Calculated properties

An N atom (bonded to O and Co, and to Ir of the surface) of intact adsorbed Co(CO)3(NO) on Ir(111), with a quarter layer of O in fcc hollows (2×2) (coverage 0.98 per nm²) was studied in r2SCAN+rVV10 (remark: partly dissociated, with a bond stretched by over 18%; at best metastable, as a reacted form is lower), where its bond length N-O equals 1.18 Å, its bond length N-Co equals 1.95 Å, its bond length N-Ir (to the surface) equals 1.94 Å and its height above the adsorbate-free surface's top heavy atom equals 0.8 Å. The N-Ti pair (N_O–Ti_Hf) in HfO₄Zr [Pc] (C1-symmetry defect of charge +1 at a 3-fold coordinated oxygen site, polar orthorhombic structure with alternating (001) layers of hafnium and zirconium) was studied in HSE06 at r2SCAN's lattice, where its bond length N-O (at the defect) equals 1.472 Å.